- amorphous ternary oxide containing gallium and zinc in a mole ratio of 1 to 1, O atom (bonded to 1 Ga and 3 Zn; 3.55 Å from the defect) at an O vacancy (charge 0; the missing O was bonded to 1 Ga and 3 Zn; nearest metals Zn at 1.5 Å, Ga at 1.7 Å, Zn at 1.8 Å, Zn at 2.5 Å and Ga at 3.3 Å): DFT (r2SCAN) (remark: such values missed their lab check; a learned potential made the glass; the sign means little, as η is near 1) C_Q(¹⁷O) -1.82 MHz, quadrupolar asymmetry parameter η_Q 0.93
- amorphous InGaZnO4 with a low mass density of 5.24 g cm⁻³, O atom (bonded to 3 In and 1 Zn; 2.67 Å from the defect) at interstitial H (charge -1; as a hydroxyl; nearest metals Ga at 2.4 Å, Zn at 2.8 Å, In at 2.9 Å, Ga at 3.0 Å and Ga at 3.2 Å): DFT (r2SCAN) (remark: such values missed their lab check; a learned potential made the glass; it may ionize in a larger cell; metals trap two of the electrons, and in HSE06 such forms are almost never as stable as charge +1; includes a lasting rearrangement of the glass) C_Q(¹⁷O) 2.95 MHz, quadrupolar asymmetry parameter η_Q 0.88
- amorphous ternary oxide containing indium and gallium in a mole ratio of 3 to 1, O atom (bonded to 3 In and 1 Ga; 2.94 Å from the defect) at an O vacancy holding two H (charge +2; as one H on metal and a hydroxyl; the missing O was bonded to 3 In; nearest metals In at 1.8 Å, In at 2.2 Å, In at 2.3 Å, In at 3.7 Å and In at 3.7 Å): LAK on r2SCAN geometries (remark: such values missed their lab check; a learned potential made the glass) C_Q(¹⁷O) -2.37 MHz
- amorphous 4:2:3 indium-gallium-zinc oxide, O atom (bonded to 1 In, 1 Ga and 2 Zn at 1.88 to 2.18 Å), undefected host, quenched structure no. 5: HSE06 on r2SCAN geometries (remark: such values missed their lab check; a learned potential made the glass) C_Q(¹⁷O) -2.90 MHz
- amorphous 2:3:1 indium-gallium-zinc oxide, O atom (bonded to 2 Ga and 1 Zn at 1.83 to 2.06 Å), undefected host, quenched structure no. 1: DFT (r2SCAN) (remark: such values missed their lab check; a learned potential made the glass) C_Q(¹⁷O) 5.54 MHz, quadrupolar asymmetry parameter η_Q 0.53
- amorphous ternary oxide containing indium and zinc in a mole ratio of 1 to 3, O atom (bonded to 5 Zn; to 4 Zn without the defect; 3.75 Å from the defect) at interstitial H (charge -1; as a hydroxyl; nearest metals Zn at 2.2 Å, Zn at 2.4 Å, Zn at 2.4 Å, Zn at 2.4 Å and Zn at 2.4 Å): LAK on r2SCAN geometries (remark: such values missed their lab check; a learned potential made the glass; it may ionize in a larger cell; metals trap two of the electrons, and in HSE06 such forms are almost never as stable as charge +1) C_Q(¹⁷O) 2.45 MHz
- amorphous In-Ga-Zn oxide (In:Ga:Zn = 1:3:2), O atom (bonded to 2 In and 1 Ga at 1.82 to 2.22 Å), defect-free, quenched sample 7: DFT (r2SCAN) (remark: such values missed their lab check; a learned potential made the glass) C_Q(¹⁷O) 4.83 MHz, quadrupolar asymmetry parameter η_Q 0.88
- amorphous In-Ga-Zn oxide (In:Ga:Zn = 3:1:2), O atom (bonded to 1 Ga and 3 Zn; to 1 Ga and 2 Zn without the defect; 2.82 Å from the defect) at an O vacancy holding two H (charge 0; as two H on metals; the missing O was bonded to 2 In, 1 Ga and 1 Zn; nearest metals In at 2.1 Å, In at 2.1 Å, Ga at 2.3 Å, Zn at 2.8 Å and Ga at 3.3 Å): LAK on r2SCAN geometries (remark: such values missed their lab check; a learned potential made the glass; includes a lasting rearrangement of the glass) C_Q(¹⁷O) 2.99 MHz